Relaxed structures from a DFT study of Ti substituting for Si at the (111) twin boundary in MnP-type NiSi

They can include metastable forms and reference structures, such as a clean host or a free molecule. Learned potentials proposed many of the starting structures, and made any amorphous part.

A slab (Ni120Si119Ti), relaxed in r2SCAN with the first 42 atoms held:
240
Lattice="10.3848 6.2326 0 -7.9396 6.2326 0 0 0 37.08" pbc="T T F"
Si -6.46 6.604 17.323
Si -0.352 6.603 17.323
Si 5.756 6.603 17.323
Ni -4.723 5.061 17.432
Ni 1.385 5.062 17.432
Ni 7.494 5.061 17.432
Si -2.501 4.282 17.643
Si 3.607 4.282 17.643
Si 1.776 10.515 17.643
Ni 2.162 2.571 17.686
Si -0.055 3.265 17.675
Ni 0.33 8.804 17.686
Ni 6.438 8.804 17.686
Si -1.886 9.498 17.675
Si 4.222 9.498 17.675
Si -4.05 7.264 17.844
Si 2.059 7.263 17.844
Si 8.167 7.263 17.844
Ni 0.085 1.333 18.978
Ni -0.811 5.036 18.977
Ni 5.298 5.035 18.977
Ni -1.746 7.565 18.978
Ni 4.362 7.565 18.978
Ni 3.466 11.268 18.977
Si -4.04 7.27 20.108
Si 2.068 7.269 20.108
Si 8.176 7.269 20.108
Ni 2.168 2.575 20.275
Si -0.048 3.268 20.272
Si -2.494 4.283 20.309
Si 3.614 4.283 20.309
Ni 0.337 8.808 20.275
Ni 6.445 8.808 20.275
Si -1.879 9.5 20.272
Si 4.229 9.5 20.272
Si 1.783 10.516 20.309
Ni -4.713 5.064 20.511
Ni 1.395 5.064 20.511
Ni 7.504 5.064 20.511
Si -6.449 6.605 20.629
Si -0.341 6.605 20.629
Si 5.767 6.605 20.629
Ni -0.961 1 6.498
Ni -2.792 7.233 6.498
Ni 3.316 7.233 6.497
Ni -1.703 4.899 6.86
Ni 4.406 4.899 6.86
Ni 2.574 11.132 6.86
Si -5.631 5.254 7.184
Si 0.476 5.254 7.185
Si 6.585 5.254 7.184
Si 0.716 1.933 7.528
Si -1.793 2.803 7.473
Si 4.315 2.803 7.473
Si -1.116 8.166 7.529
Si 4.992 8.166 7.529
Si 2.484 9.035 7.473
Ni -3.953 3.65 7.609
Ni 2.155 3.65 7.609
Ni 0.324 9.882 7.609
Ni -5.075 7.37 7.868
Ni 1.033 7.37 7.869
Ni 7.141 7.37 7.869
Si -3.357 5.818 8.052
Si 2.751 5.817 8.052
Si 8.859 5.818 8.052
Ni -7.154 6.217 8.806
Ni -1.046 6.217 8.806
Ni 5.063 6.217 8.806
Ni -0.141 3.713 8.914
Ni 5.967 3.713 8.914
Ni 4.136 9.945 8.914
Si -4.02 4.027 9.793
Si 2.089 4.027 9.793
Si 0.257 10.26 9.793
Ni -2.258 2.537 9.916
Ni 3.851 2.537 9.916
Ni 2.019 8.769 9.916
Si 0.001 1.758 10.109
Si -5.479 6.99 10.11
Si 0.629 6.99 10.11
Si 6.737 6.99 10.11
Si -1.83 7.991 10.109
Si 4.278 7.991 10.108
Ni -3.239 6.22 10.315
Ni 2.869 6.22 10.314
Ni 8.977 6.22 10.315
Si -1.516 4.673 10.481
Si 4.592 4.673 10.481
Si 2.761 10.906 10.48
Ni -5.393 4.996 11.281
Ni 0.715 4.996 11.281
Ni 6.824 4.996 11.281
Ni 1.69 2.501 11.529
Ni -0.141 8.734 11.529
Ni 5.967 8.734 11.529
Si -2.16 2.815 12.207
Si 3.948 2.815 12.206
Si 2.116 9.048 12.206
Ni -0.445 1.293 12.439
Ni -2.276 7.525 12.439
Ni 3.832 7.525 12.438
Si -3.676 5.759 12.604
Si 2.433 5.759 12.603
Si 8.541 5.759 12.604
Si -6.137 6.748 12.669
Si -0.029 6.748 12.669
Si 6.079 6.748 12.669
Ni -1.428 4.984 12.791
Ni 4.68 4.984 12.791
Ni 2.848 11.217 12.79
Si 0.28 3.453 13.023
Si -1.551 9.686 13.023
Si 4.557 9.686 13.023
Ni -3.561 3.759 13.736
Ni 2.547 3.759 13.736
Ni 0.716 9.992 13.736
Ni -4.411 7.508 13.989
Ni 1.698 7.507 13.989
Ni 7.806 7.508 13.989
Si -0.323 1.558 14.73
Si -2.154 7.79 14.73
Si 3.954 7.79 14.729
Ni -6.544 6.265 14.98
Ni -0.436 6.265 14.98
Ni 5.672 6.264 14.98
Si -1.845 4.519 15.085
Si 4.263 4.519 15.084
Si 2.432 10.751 15.084
Si -4.31 5.504 15.171
Si 1.798 5.504 15.17
Si 7.906 5.504 15.171
Ni 0.403 3.722 15.307
Ni -1.428 9.955 15.307
Ni 4.681 9.954 15.307
Si 2.116 2.202 15.48
Si 0.285 8.434 15.48
Si 6.392 8.433 15.48
Ni -1.718 2.547 16.219
Ni -3.549 8.78 16.22
Ni 2.559 8.78 16.219
Ni -2.574 6.267 16.495
Ni 3.534 6.267 16.494
Ni 9.642 6.267 16.494
Ni 3.553 6.272 21.446
Ni -2.562 6.271 21.454
Ni 9.652 6.268 21.455
Ni -1.71 2.55 21.734
Ni -3.537 8.785 21.741
Ni 2.571 8.78 21.732
Si 2.125 2.192 22.472
Si 0.297 8.435 22.477
Si 6.408 8.432 22.48
Ni 0.419 3.719 22.622
Ni -1.412 9.953 22.647
Ni 4.695 9.951 22.638
Si -4.3 5.505 22.775
Si 1.812 5.503 22.766
Si 7.918 5.505 22.781
Si -1.832 4.523 22.865
Si 4.285 4.53 22.867
Si 2.438 10.748 22.864
Ni -6.536 6.259 22.968
Ni -0.425 6.267 22.973
Ni 5.688 6.27 22.988
Si -0.312 1.559 23.217
Si -2.142 7.791 23.228
Si 3.967 7.789 23.219
Ni -4.401 7.505 23.964
Ni 1.712 7.504 23.954
Ni 7.82 7.501 23.969
Ni -3.552 3.761 24.214
Ni 2.571 3.759 24.19
Ni 0.721 9.995 24.221
Si 0.298 3.458 24.904
Si -1.525 9.69 24.946
Si 4.576 9.668 24.927
Ni -1.421 4.991 25.153
Ni 4.7 4.996 25.18
Ni 2.86 11.2 25.15
Si -3.664 5.758 25.35
Si 2.442 5.75 25.326
Si -6.125 6.725 25.271
Si -0.004 6.741 25.286
Si 6.114 6.745 25.315
Si 8.566 5.757 25.382
Ni -0.423 1.292 25.507
Ni -2.254 7.521 25.522
Ni 3.85 7.513 25.51
Si -2.146 2.814 25.729
Si 3.979 2.828 25.71
Si 2.126 9.033 25.722
Ni 1.729 2.498 26.385
Ni -0.12 8.716 26.448
Ni 5.982 8.731 26.448
Ni 0.734 4.983 26.645
Ni -5.377 4.975 26.664
Ni 6.855 4.991 26.697
Si -1.518 4.702 27.444
Si 2.743 10.878 27.45
Si 4.61 4.687 27.494
Ni -3.231 6.211 27.637
Ni 2.886 6.205 27.6
Ni 8.99 6.215 27.691
Si 0.066 1.731 27.791
Si -5.47 6.978 27.814
Si 4.315 7.932 27.848
Si 0.62 6.92 27.91
Si 6.76 6.989 27.914
Si -1.797 7.958 27.852
Ni -2.198 2.53 27.997
Ni 3.882 2.509 27.971
Ni 2.019 8.699 27.99
Si 2.156 4.051 28.144
Si -3.979 4.026 28.186
Si 0.323 10.273 28.194
Ni -0.083 3.744 28.857
Ni 4.129 9.912 28.949
Ni 6.002 3.729 28.981
Ni -7.157 6.167 29.128
Ni -1.114 6.168 29.271
Ni 5.055 6.198 29.293
Si -3.276 5.85 29.989
Si 2.839 5.861 29.978
Ni -5.094 7.367 30.011
Si 9.095 5.821 30.133
Ni 7.352 7.457 30.102
Ni 0.968 7.268 30.17
Si -1.921 3.376 30.322
Ni 2.178 3.564 30.283
Si 4.318 2.753 30.357
Ni -4.097 3.678 30.375
Si -1.245 8.193 30.392
Si 4.869 8.18 30.41
Si 2.462 8.926 30.357
Ni 0.349 9.834 30.358
Ti 0.125 1.884 30.472
Si -5.643 5.299 30.588
Si 6.76 5.285 30.553
Si 0.529 5.038 30.694

A slab (Ni120Si119Ti), relaxed in r2SCAN with the first 42 atoms held:
240
Lattice="10.3848 6.2326 0 -7.9396 6.2326 0 0 0 37.08" pbc="T T F"
Si -6.46 6.604 17.323
Si -0.352 6.603 17.323
Si 5.756 6.603 17.323
Ni -4.723 5.061 17.432
Ni 1.385 5.062 17.432
Ni 7.494 5.061 17.432
Si -2.501 4.282 17.643
Si 3.607 4.282 17.643
Si 1.776 10.515 17.643
Ni 2.162 2.571 17.686
Si -0.055 3.265 17.675
Ni 0.33 8.804 17.686
Ni 6.438 8.804 17.686
Si -1.886 9.498 17.675
Si 4.222 9.498 17.675
Si -4.05 7.264 17.844
Si 2.059 7.263 17.844
Si 8.167 7.263 17.844
Ni 0.085 1.333 18.978
Ni -0.811 5.036 18.977
Ni 5.298 5.035 18.977
Ni -1.746 7.565 18.978
Ni 4.362 7.565 18.978
Ni 3.466 11.268 18.977
Si -4.04 7.27 20.108
Si 2.068 7.269 20.108
Si 8.176 7.269 20.108
Ni 2.168 2.575 20.275
Si -0.048 3.268 20.272
Si -2.494 4.283 20.309
Si 3.614 4.283 20.309
Ni 0.337 8.808 20.275
Ni 6.445 8.808 20.275
Si -1.879 9.5 20.272
Si 4.229 9.5 20.272
Si 1.783 10.516 20.309
Ni -4.713 5.064 20.511
Ni 1.395 5.064 20.511
Ni 7.504 5.064 20.511
Si -6.449 6.605 20.629
Si -0.341 6.605 20.629
Si 5.767 6.605 20.629
Ni -0.961 1 6.498
Ni -2.793 7.232 6.498
Ni 3.316 7.233 6.498
Ni -1.703 4.899 6.86
Ni 4.405 4.899 6.86
Ni 2.574 11.132 6.86
Si -5.632 5.254 7.184
Si 0.476 5.254 7.185
Si 6.584 5.254 7.184
Si 0.715 1.933 7.529
Si -1.793 2.802 7.473
Si 4.315 2.802 7.473
Si -1.116 8.165 7.529
Si 4.992 8.166 7.529
Si 2.484 9.035 7.473
Ni -3.953 3.649 7.609
Ni 2.155 3.649 7.609
Ni 0.323 9.882 7.609
Ni -5.076 7.37 7.868
Ni 1.032 7.37 7.869
Ni 7.141 7.37 7.868
Si -3.357 5.817 8.052
Si 2.751 5.817 8.052
Si 8.859 5.817 8.052
Ni -7.154 6.217 8.806
Ni -1.046 6.217 8.806
Ni 5.062 6.217 8.806
Ni -0.141 3.712 8.914
Ni 5.967 3.712 8.914
Ni 4.135 9.945 8.914
Si -4.02 4.027 9.793
Si 2.088 4.027 9.793
Si 0.257 10.26 9.793
Ni -2.258 2.536 9.916
Ni 3.85 2.536 9.916
Ni 2.019 8.769 9.916
Si 0.001 1.758 10.109
Si -5.479 6.989 10.11
Si 0.629 6.99 10.11
Si 6.737 6.989 10.109
Si -1.831 7.99 10.109
Si 4.278 7.99 10.109
Ni -3.24 6.22 10.315
Ni 2.868 6.22 10.314
Ni 8.977 6.22 10.315
Si -1.516 4.673 10.481
Si 4.592 4.673 10.481
Si 2.761 10.905 10.481
Ni -5.393 4.996 11.281
Ni 0.715 4.996 11.281
Ni 6.823 4.996 11.281
Ni 1.69 2.501 11.529
Ni -0.141 8.734 11.529
Ni 5.966 8.733 11.529
Si -2.161 2.815 12.206
Si 3.948 2.815 12.206
Si 2.116 9.047 12.207
Ni -0.445 1.292 12.439
Ni -2.277 7.525 12.439
Ni 3.831 7.525 12.439
Si -3.676 5.759 12.604
Si 2.432 5.759 12.604
Si 8.54 5.759 12.604
Si -6.138 6.748 12.669
Si -0.029 6.748 12.669
Si 6.079 6.748 12.669
Ni -1.428 4.984 12.791
Ni 4.68 4.984 12.79
Ni 2.848 11.216 12.791
Si 0.28 3.453 13.023
Si -1.551 9.686 13.023
Si 4.557 9.685 13.023
Ni -3.561 3.759 13.736
Ni 2.547 3.759 13.736
Ni 0.716 9.991 13.737
Ni -4.411 7.508 13.989
Ni 1.698 7.507 13.99
Ni 7.806 7.507 13.989
Si -0.323 1.557 14.73
Si -2.155 7.79 14.73
Si 3.954 7.79 14.73
Ni -6.544 6.265 14.98
Ni -0.437 6.264 14.98
Ni 5.672 6.264 14.98
Si -1.845 4.518 15.084
Si 4.263 4.518 15.084
Si 2.432 10.751 15.085
Si -4.31 5.504 15.171
Si 1.798 5.503 15.171
Si 7.906 5.504 15.171
Ni 0.403 3.721 15.307
Ni -1.428 9.954 15.307
Ni 4.681 9.954 15.307
Si 2.115 2.201 15.48
Si 0.284 8.434 15.48
Si 6.392 8.433 15.48
Ni -1.717 2.547 16.219
Ni -3.548 8.78 16.219
Ni 2.559 8.78 16.219
Ni -2.574 6.267 16.495
Ni 3.534 6.266 16.494
Ni 9.643 6.267 16.495
Ni -2.561 6.27 21.452
Ni 3.549 6.269 21.45
Ni 9.655 6.271 21.452
Ni -1.706 2.551 21.735
Ni -3.541 8.785 21.733
Ni 2.571 8.784 21.735
Si 2.128 2.2 22.479
Si 0.301 8.436 22.479
Si 6.397 8.433 22.472
Ni 0.419 3.722 22.638
Ni -1.412 9.953 22.627
Ni 4.69 9.955 22.645
Si -4.3 5.503 22.772
Si 1.809 5.507 22.771
Si 7.913 5.509 22.77
Si -1.83 4.524 22.867
Si 4.275 4.522 22.873
Si 2.44 10.758 22.873
Ni -6.531 6.267 22.979
Ni -0.426 6.268 22.98
Ni 5.679 6.267 22.976
Si -0.307 1.56 23.221
Si -2.143 7.794 23.21
Si 3.964 7.792 23.225
Ni 7.822 7.513 23.948
Ni -4.397 7.501 23.961
Ni 1.712 7.506 23.96
Ni -3.548 3.754 24.205
Ni 2.555 3.764 24.216
Ni 0.717 10.003 24.222
Si 0.301 3.446 24.928
Si -1.547 9.681 24.916
Si 4.586 9.685 24.936
Ni -1.41 4.982 25.162
Ni 4.683 4.993 25.169
Ni 2.877 11.226 25.167
Si -3.659 5.747 25.342
Si 2.445 5.766 25.345
Si 8.572 5.776 25.328
Si -6.104 6.747 25.302
Si -0.006 6.748 25.298
Si 6.11 6.739 25.283
Ni -0.416 1.292 25.52
Ni -2.254 7.513 25.491
Ni 3.851 7.53 25.523
Si -2.145 2.811 25.718
Si 3.964 2.81 25.725
Si 2.124 9.054 25.709
Ni 1.716 2.497 26.442
Ni 5.991 8.716 26.442
Ni -0.146 8.742 26.463
Ni 6.884 4.986 26.623
Ni -5.365 4.984 26.68
Ni 0.762 4.968 26.667
Si -1.515 4.663 27.461
Si 4.618 4.673 27.463
Si 2.798 10.924 27.477
Ni -3.237 6.201 27.62
Ni 2.903 6.195 27.633
Ni 9.01 6.221 27.632
Si 0.045 1.729 27.848
Si 0.657 6.951 27.838
Si -1.81 7.901 27.812
Si 6.74 6.925 27.88
Si -5.463 6.975 27.909
Si 4.324 7.953 27.853
Ni -2.248 2.483 27.987
Ni 3.903 2.508 27.994
Ni 2.075 8.723 27.957
Si 0.413 10.309 28.148
Si -3.95 4.049 28.181
Si 2.165 4.013 28.206
Ni -1.786 9.923 28.749
Ni -0.138 3.702 28.946
Ni 4.175 9.966 28.98
Ni -1.053 6.172 29.194
Ni 5.012 6.143 29.269
Ni -7.2 6.208 29.271
Si 2.867 5.845 30.027
Si 8.938 5.878 30.024
Si -3.181 5.958 30.025
Ni 7.106 7.34 30.106
Ni 1.016 7.36 30.067
Ni -4.991 7.488 30.093
Si -1.795 2.762 30.336
Ni -3.919 3.651 30.349
Si 2.499 8.99 30.331
Ni 0.341 9.835 30.316
Si 0.627 1.97 30.418
Ni 2.092 3.654 30.371
Si -1.267 8.151 30.352
Si 4.903 8.217 30.385
Ti 4.575 3.543 30.488
Si -5.464 5.319 30.55
Si 0.532 5.234 30.578
Si 6.628 5.186 30.682

A slab (Ni120Si119Ti), relaxed in r2SCAN with the first 42 atoms held:
240
Lattice="10.3848 6.2326 0 -7.9396 6.2326 0 0 0 37.08" pbc="T T F"
Si -6.46 6.604 17.323
Si -0.352 6.603 17.323
Si 5.756 6.603 17.323
Ni -4.723 5.061 17.432
Ni 1.385 5.062 17.432
Ni 7.494 5.061 17.432
Si -2.501 4.282 17.643
Si 3.607 4.282 17.643
Si 1.776 10.515 17.643
Ni 2.162 2.571 17.686
Si -0.055 3.265 17.675
Ni 0.33 8.804 17.686
Ni 6.438 8.804 17.686
Si -1.886 9.498 17.675
Si 4.222 9.498 17.675
Si -4.05 7.264 17.844
Si 2.059 7.263 17.844
Si 8.167 7.263 17.844
Ni 0.085 1.333 18.978
Ni -0.811 5.036 18.977
Ni 5.298 5.035 18.977
Ni -1.746 7.565 18.978
Ni 4.362 7.565 18.978
Ni 3.466 11.268 18.977
Si -4.04 7.27 20.108
Si 2.068 7.269 20.108
Si 8.176 7.269 20.108
Ni 2.168 2.575 20.275
Si -0.048 3.268 20.272
Si -2.494 4.283 20.309
Si 3.614 4.283 20.309
Ni 0.337 8.808 20.275
Ni 6.445 8.808 20.275
Si -1.879 9.5 20.272
Si 4.229 9.5 20.272
Si 1.783 10.516 20.309
Ni -4.713 5.064 20.511
Ni 1.395 5.064 20.511
Ni 7.504 5.064 20.511
Si -6.449 6.605 20.629
Si -0.341 6.605 20.629
Si 5.767 6.605 20.629
Ni -0.961 1 6.497
Ni -2.792 7.232 6.498
Ni 3.316 7.232 6.498
Ni -1.703 4.899 6.86
Ni 4.405 4.899 6.86
Ni 2.574 11.132 6.86
Si -5.632 5.254 7.185
Si 0.476 5.254 7.184
Si 6.584 5.254 7.184
Si 0.715 1.933 7.528
Si -1.793 2.802 7.472
Si 4.315 2.802 7.473
Si -1.116 8.166 7.528
Si 4.992 8.166 7.529
Si 2.484 9.035 7.472
Ni -3.953 3.65 7.609
Ni 2.155 3.649 7.609
Ni 0.324 9.882 7.609
Ni -5.076 7.37 7.868
Ni 1.033 7.37 7.868
Ni 7.141 7.37 7.868
Si -3.357 5.817 8.052
Si 2.751 5.817 8.052
Si 8.859 5.817 8.052
Ni -7.154 6.217 8.806
Ni -1.046 6.217 8.806
Ni 5.062 6.217 8.805
Ni -0.141 3.712 8.914
Ni 5.967 3.713 8.914
Ni 4.135 9.945 8.914
Si -4.02 4.027 9.793
Si 2.088 4.027 9.793
Si 0.257 10.26 9.793
Ni -2.258 2.536 9.916
Ni 3.85 2.536 9.916
Ni 2.019 8.769 9.916
Si 0.001 1.758 10.108
Si -5.479 6.989 10.11
Si 0.629 6.99 10.11
Si 6.737 6.989 10.109
Si -1.831 7.991 10.109
Si 4.277 7.99 10.109
Ni -3.24 6.22 10.315
Ni 2.868 6.22 10.315
Ni 8.976 6.22 10.314
Si -1.516 4.673 10.48
Si 4.592 4.673 10.48
Si 2.761 10.906 10.481
Ni -5.393 4.996 11.281
Ni 0.715 4.996 11.281
Ni 6.823 4.996 11.281
Ni 1.69 2.501 11.529
Ni -0.141 8.734 11.529
Ni 5.967 8.734 11.529
Si -2.161 2.815 12.206
Si 3.947 2.815 12.206
Si 2.116 9.047 12.206
Ni -0.445 1.292 12.438
Ni -2.277 7.526 12.439
Ni 3.832 7.525 12.439
Si -3.676 5.759 12.604
Si 2.432 5.759 12.604
Si 8.54 5.759 12.603
Si -6.138 6.748 12.669
Si -0.03 6.748 12.669
Si 6.079 6.748 12.669
Ni -1.429 4.984 12.79
Ni 4.679 4.984 12.79
Ni 2.848 11.216 12.791
Si 0.28 3.453 13.023
Si -1.551 9.686 13.023
Si 4.557 9.685 13.023
Ni -3.561 3.759 13.736
Ni 2.547 3.759 13.736
Ni 0.716 9.991 13.736
Ni -4.411 7.508 13.989
Ni 1.697 7.508 13.989
Ni 7.806 7.507 13.989
Si -0.323 1.557 14.729
Si -2.155 7.79 14.73
Si 3.953 7.79 14.73
Ni -6.544 6.264 14.981
Ni -0.437 6.264 14.98
Ni 5.671 6.264 14.98
Si -1.845 4.518 15.084
Si 4.263 4.518 15.084
Si 2.432 10.751 15.085
Si -4.31 5.504 15.171
Si 1.798 5.504 15.171
Si 7.906 5.504 15.17
Ni 0.403 3.721 15.306
Ni -1.428 9.955 15.307
Ni 4.68 9.954 15.307
Si 2.115 2.201 15.479
Si 0.284 8.434 15.48
Si 6.393 8.434 15.48
Ni -1.717 2.547 16.219
Ni -3.549 8.78 16.219
Ni 2.559 8.78 16.219
Ni -2.574 6.267 16.495
Ni 3.535 6.266 16.494
Ni 9.642 6.267 16.494
Ni 9.659 6.269 21.447
Ni -2.561 6.274 21.456
Ni 3.547 6.274 21.452
Ni -1.705 2.552 21.734
Ni -3.533 8.779 21.737
Ni 2.569 8.78 21.743
Si 2.123 2.196 22.466
Si 0.304 8.421 22.491
Si 6.401 8.423 22.47
Ni 0.421 3.727 22.634
Ni -1.404 9.947 22.638
Ni 4.695 9.943 22.639
Si 4.28 4.528 22.844
Si -4.304 5.502 22.767
Si 1.811 5.516 22.781
Si 7.927 5.496 22.77
Si -1.829 4.528 22.859
Si 2.452 10.754 22.87
Ni -6.534 6.261 22.972
Ni -0.421 6.265 22.989
Ni 5.691 6.266 22.969
Si -0.304 1.565 23.213
Si -2.143 7.787 23.242
Si 3.96 7.78 23.232
Ni 7.828 7.5 23.941
Ni -4.402 7.502 23.953
Ni 1.705 7.486 24.003
Ni -3.551 3.756 24.191
Ni 2.556 3.771 24.178
Ni 0.751 9.988 24.215
Si 0.299 3.462 24.929
Si -1.491 9.674 24.927
Si 4.579 9.681 24.936
Ni 4.73 4.992 25.11
Ni -1.428 4.992 25.154
Ni 2.858 11.212 25.182
Si -3.67 5.753 25.343
Si 8.565 5.764 25.343
Si -6.119 6.724 25.277
Si 0.002 6.705 25.333
Si 6.12 6.747 25.28
Si 2.465 5.712 25.42
Ni -0.423 1.295 25.491
Ni 3.862 7.499 25.525
Ni -2.268 7.536 25.555
Si -2.154 2.801 25.693
Si 3.974 2.858 25.656
Si 2.158 9.043 25.746
Ni 1.756 2.492 26.356
Ni -0.075 8.708 26.437
Ni 5.984 8.727 26.438
Ni 0.762 4.922 26.718
Ni -5.379 4.99 26.676
Ni 6.865 4.99 26.664
Si -1.542 4.692 27.419
Si 4.621 4.66 27.412
Si 2.79 10.942 27.511
Ni -3.205 6.185 27.623
Ni 9.045 6.259 27.625
Ni 2.908 6.147 27.701
Si 0.076 1.849 27.814
Si -5.475 7.016 27.823
Si 4.294 7.947 27.838
Ni -3.861 8.629 27.836
Ni -2.275 2.501 27.944
Si 0.694 6.874 27.943
Si 6.739 6.951 27.871
Si -1.68 7.897 27.85
Ni 2.037 8.727 28.016
Si -3.973 4.051 28.181
Si 0.365 10.32 28.162
Ti 2.256 3.789 28.581
Ni 6.063 3.719 28.875
Ni -0.255 3.77 28.904
Ni 4.16 9.945 28.977
Ni 5.021 6.173 29.24
Ni -1.096 6.198 29.29
Ni -7.2 6.31 29.258
Si -3.253 5.901 30.008
Si 8.998 5.923 30.005
Ni -5.079 7.477 30.005
Si 2.86 6.042 30.118
Ni 7.122 7.38 30.103
Ni 0.961 7.364 30.198
Si -1.818 2.837 30.304
Si 4.438 2.757 30.291
Ni 0.387 9.872 30.329
Si 0.679 2.229 30.429
Ni -3.981 3.655 30.359
Si -1.208 8.24 30.41
Si 4.879 8.187 30.383
Si 2.499 8.966 30.376
Si 0.631 5.118 30.526
Si 6.721 5.205 30.559
Si -5.553 5.314 30.554
Ni 2.432 3.745 30.877
